Calculated properties

## GeTe2 [P41212]
LC-ωPBE results
computed band gap: 5.46 eV
experiment: GeTe2 (phase not stated): optical gap 0.81 eV (film, annealed at 160 °C, partly crystallised, Tauc plot)

## TiPt2Al, (110) film, about 8 Å thick
HSE12s results
computed band gap: 0.00 eV

## Ni9Nb2Ti2Zr2 [P1]
DFT-PBEsol results
computed band gap: 0.00 eV

## GaTl2LiF6 [P-3m1], (11-20) surface plane, film thickness 5.9 Å
hybrid DFT (HSE06) results
computed band gap: 5.94 eV